HSE06 hybrid DFT predicts that interstitial Mo in GaAl7N8 (space group Cm) (an ordered alloy) (remark: a lower state may be missing; less sure for a partly filled d or f shell; the host's gap may be too narrow; this method missed its lab check) has a (3+/2+) defect level above the top of the valence band of 1.77 eV, a (3+/2+) defect level below the bottom of the conduction band of 3.46 eV, a (2+/+) defect level above the top of the valence band of 2.66 eV, a (2+/+) defect level below the bottom of the conduction band of 2.57 eV, a (+/0) defect level above the top of the valence band of 3.68 eV and a (+/0) defect level below the bottom of the conduction band of 1.55 eV.
scalar-relativistic ωB97M-V predicts that a neutral F atom interacting with a neutral Os atom in vacuum (lowest state identified, atoms colliding head-on, vs. initial relative kinetic energy) (remark: not checked against measurements) has a distance of closest approach at 300 eV of 0.699 Å, a distance of closest approach at 1000 eV of 0.500 Å and a distance of closest approach at 3000 eV of 0.3414 Å.
DLPNO-CCSD(T)/CBS//B3LYP-D4 plus ωB97M-V/SMD solvation gives the aqueous reaction H2O + GeH(OH)(SiH3)2 → H2 + Ge(OH)2(SiH3)2 (undissociated molecules at 1 mol/L in pure water, no explicit solvent) (remark: checked against only a few measurements) a reaction free energy at 25 °C of -12.3 kJ mol⁻¹.
transition-state theory on r2SCAN+rVV10 predicts that the reaction Ta(NMe2)5 → Ta(NMe2)4* + NMe2* (Ta(NMe2)5 = pentakis(dimethylamido)tantalum) at a full inhibitor layer of acetylacetone (enol) (bound by Hacac → C5H7O2* + ½ H2; 2.7 per nm²), less one molecule per cell, on bare Cu(111) (1.48 nm² cell, gas at 10 Pa) (remark: not checked against measurements; an unconfirmed saddle; the inhibitors move aside, over an unknown barrier; with estimated vibrations) has a log10 of the forward prefactor in s⁻¹ at 250 °C, with the adsorbed state as the initial state of 14.1 and a log10 k_fwd (k_fwd in s⁻¹, adsorbed reactant) at 250 °C of -1.9.
LDA on r2SCAN+rVV10 geometries gives a self-standing TiO2(001) film of 10 cationic layers derived from the bulk brookite structure (indexing cell: 9.2 × 5.4 × 5.1 Å, adsorbates: none) (remark: not checked against measurements; these methods wrongly put other TiO2 phases below rutile) a relative energy with respect to the bulk rutile phase (P42/mnm) of 174.5 meV per cation and a bulk transformation energy from rutile (P42/mnm) to the polymorph from which the slab was cut of -31.7 meV per cation.
HSE06 on r2SCAN+rVV10 geometries gives an isolated slab with 6 metal-atom layers built from bulk ferroelectric Pca21 Hf0.5Zr0.5O2 in the (001) orientation (polar axis along c, alternating Hf/Zr layers, substitution of 2 F for one O, 2 per face per 26 Å² cell, face polarity labels taken from the as-cut slab) (remark: not checked against measurements; the film left that phase as it relaxed, and what it became depends on the search; rough, as the bare film leaves this phase) an E_sub per substitution of 2 F for one O on the pristine slab, using HF and producing H2O (negative when energetically favoured) of -2.443 eV.
transition-state theory on HSE06-D3(BJ)//r2SCAN+rVV10 predicts that the reaction O-H* + Ru(tmm)(CO)3 → O-Ru(CO)3(tmm·H)* (Ru(tmm)(CO)3 = tricarbonyl(trimethylenemethane)ruthenium) at a full inhibitor layer of 2,2,6,6-tetramethyl-3,5-heptanedione (enol) (bound by Hthd + OH* → C11H19O2* + H2O; 1.4 per nm²), less one molecule per cell, on amorphous SiO2 film surface with an areal OH density of 4.1/nm² (supercell area 1.45 nm², p_gas = 10 Pa) (remark: not checked against measurements; one patch of a glass that a learned potential made; the slab has a lower form; with estimated vibrations) has an Arrhenius activation energy Ea with the adsorbed state as initial state, T = 250 °C of 1.04 eV, a log10 k_fwd (k_fwd in s⁻¹, adsorbed reactant) at 250 °C of 2.1, a common logarithm of the rate coefficient for the reverse process (per second) at 250 °C of 2.7 and a log10 of forward reaction events per site per second at 250 °C, disregarding the reverse reaction of -4.2.
r2SCAN meta-GGA predicts that a Co interstitial defect (Co_i) in trigonal divanadium nitride (space group P-31m) (remark: not checked against measurements) has a Co defect formation energy (reference: elemental bulk Co) of 3.54 eV.
HSE06 on r2SCAN geometries predicts that a Ga atom (bonded to 4 O; 3.99 Å from the defect) at interstitial H (charge +1; as a hydroxyl; nearest metals Zn at 2.4 Å, Ga at 2.4 Å, Ga at 2.5 Å, Ga at 2.5 Å and Zn at 2.6 Å) in amorphous In-Ga-Zn oxide (In:Ga:Zn = 1:3:6) (remark: such values missed their lab check; a learned potential made the glass; includes a lasting rearrangement of the glass) has a C_Q (e²qQ/h) of ⁷¹Ga of 16.6 MHz.
r2SCAN meta-GGA gives a Zn atom (bonded to 4 O; to 5 O without the defect; 2.33 Å from the defect) at an O vacancy holding one H (charge +1; as H on metal; the missing O was bonded to 1 In and 2 Zn; nearest metals Zn at 2.0 Å, In at 2.1 Å, Zn at 2.3 Å, Ga at 2.8 Å and Ga at 3.0 Å) in InGaZnO4 with an amorphous structure (remark: such values missed their lab check; a learned potential made the glass) a ⁶⁷Zn NQCC (C_Q) of -15.8 MHz and an asymmetry parameter η of the electric field gradient tensor of 0.74.
PBE0-D3(BJ) predicts that gaseous W(PF3)3 has a dipole moment μ of 5.92 D, a HOMO energy level of -7.06 eV, a theoretical HOMO-LUMO separation of 3.88 eV, a ZPVE of 86.0 kJ mol⁻¹, a S° at T = 298 K of 508 J/(mol K) and a harmonic IR peak position of the most intense band of 851 cm⁻¹.
r2SCAN-D4//ωB97X-D3(BJ) predicts that gaseous SbHCl2 (name: dichlorohydridoantimony) (remark: not checked against measurements) has an IP_vert of 9.89 eV, an adiabatic IP (cation undergoes rearrangement) of 9.11 eV, a vertical electron affinity (VEA) of 0.34 eV, an adiabatic electron affinity (EA_a) of 1.89 eV and an anion VDE of 3.46 eV.
r2SCAN-D4//ωB97X-D3(BJ) predicts that the gas-phase EI fragmentation pathway Pd(CO)3 + e⁻ → [Pd(CO)2]⁺ + CO + 2e⁻ (remark: not checked against measurements) has a thermochemical reaction threshold ΔE(0 K) of 9.67 eV.
HSE06 hybrid DFT predicts that P_S point defect in 1L Janus WSSe (2H), free-standing (remark: such sites, shapes and spins missed their lab check) has a μ_spin, net, at charge +1 of 0.0 μ_B, a shortest P–W interatomic distance at charge +1 of 2.34 Å, a Bader (QTAIM) charge of the P atom, q = +1 of -0.49 e, a μ_spin, net, at charge 0 of 1 μ_B, a shortest P–W interatomic distance at charge 0 of 2.38 Å and a Bader (QTAIM) charge of the P atom, q = 0 of -0.51 e.
DFT-LDA gives layered hexagonal GaN co-doped with 12.5 cat% Zn and 12.5 cat% Si, held flat (fully relaxed, single Ga36Zn6Si6N48 SQS) (remark: not checked against measurements) a unit-cell parameter a of 3.263 Å and a lattice constant c of 4.604 Å.
r2SCAN+rVV10//rev-vdW-DF2 predicts that I2 adsorbed on the Si-terminated CoSi2(111) surface (remark: the same calculation in rev-vdW-DF2 missed its lab check; some starts fell apart, so it may be short-lived) has an adsorption energy ΔE_ads (exothermic negative) of -1.20 eV and a formation energy referenced to gas-phase HI and H2 of -1.11 eV.
r2SCAN ΔSCF predicts that a F interstitial defect adjacent to B at the Ga position (F_i–B_Ga) in wurtzite gallium nitride (charge -1, atom: F with 1 B at 1.37 Å, part of the defect) (remark: such values missed their lab check, which had only other elements) has a F 1s XPS chemical shift vs. F on the N site (q = +2) of -2.30 eV, an initial-state component of the F 1s XPS chemical shift, referenced to fluorine substituting for nitrogen in the +2 charge state of -3.30 eV and a final-state contribution to the F 1s core-level shift relative to F on the N site in charge state +2 of 1.00 eV.
LAK on r2SCAN geometries gives an O atom (bonded to 1 In and 2 Ga; 3.57 Å from the defect) at interstitial H (charge -1; as a hydroxyl; nearest metals Ga at 2.4 Å, Zn at 2.4 Å, Ga at 2.6 Å, In at 2.8 Å and Zn at 2.9 Å) in amorphous indium gallium zinc oxide with an atomic ratio of In:Ga:Zn = 2:2:1 (remark: such values missed their lab check; a learned potential made the glass; it may ionize in a larger cell; metals trap two of the electrons, and in HSE06 such forms are almost never as stable as charge +1) a NQCC C_Q for ¹⁷O of 4.78 MHz.
r2SCAN meta-GGA gives Cu_i in amorphous Ru80P20 (optimized from starting points in the largest free-volume pockets, avg. over sites) (remark: not checked against measurements; a learned potential made the glass) a solution energy with respect to elemental bulk Cu of 0.84 eV.
harmonic transition-state theory on rev-vdW-DF2 predicts that Ti(NH3)Br3* dissociation into TiBr3* and NH3* on the N/Ti-terminated TiN(100) surface (remark: this method missed its lab check on barriers; a lower minimum than the products' lies just after the saddle) has a log10 of the reverse rate constant in s⁻¹ at 300 °C, per site at unit coverages of 7.8.
DD-r2SCAN predicts that a Mn interstitial defect (Mn_i) in zinc blende Si0.5Ge0.5 (space group F-43m) (ordered compound, not a random alloy, M_tot(q = +1) = 4 μB, M_tot(q = 0) = 3 μB) (remark: the spin is unsure) has a (+/0) defect level above the top of the valence band of 0.81 eV and a (+/0) defect level below the bottom of the conduction band of 0.29 eV.
HSE06 on r2SCAN+rVV10 geometries predicts that Fe in place of Ti paired with a vacancy of O at the 180° domain wall on (100) in tetragonal PbTiO3 (with a and b clamped to SrTiO3, charge +1, defect at (0.5, 0.5, 0.5) and (0.5, 0, 0.5) of the non-polar parent's cell, one defect per 65 Å² of wall, wall moving held flat) (remark: not checked against measurements; uncorrected for its images' field, which can attract the wall; may not be converged with the cell's length) has an Eb (wall step through the defect, easier direction) of 0.288 eV, an energy barrier for the domain wall to step through the defect in the harder direction of 0.290 eV, a highest overall energy barrier for domain-wall motion past the defect in the easier direction of 0.717 eV and an overall energy barrier for the domain wall to pass the defect, harder direction of 0.722 eV.
r2SCAN on r2SCAN+rVV10 geometries predicts that a surface Rh atom (bonded to H and 9 Rh, and to Al of the adsorbate; 0.1 Å above the adsorbate-free surface's top heavy atom) beside reacted AlHMe2 (split into C2H6Al (on Rh) and H (on Rh)) on Rh(111) (clean surface) (adsorbate coverage of 1.01 per nm²) (remark: other products may be lower) has a ground-state Bader charge of Rh of -0.41 e and a Bader atomic charge q(Rh) in the core-hole final state, hole charge counted of -0.44 e.
transition-state theory on ωB97M-V//PBE0-D3(BJ) gives the gas-phase reaction Ir(EtCp)(cod) + H2O → Ir(OH)(cod) + EtCpH (cod: 1,5-cyclooctadiene) (remark: not checked against measurements; the saddle lies below the separated products; the barrier from the reactants' complex may be much higher) a log10(k′/s⁻¹), with k′ the pseudo-first-order rate constant at 100 Pa co-reactant and 200 °C of -14.6, a log10(k′/s⁻¹), with k′ the pseudo-first-order rate constant at 100 Pa co-reactant and 300 °C of -10.3 and a log10(k′/s⁻¹), with k′ the pseudo-first-order rate constant at 100 Pa co-reactant and 400 °C of -8.3.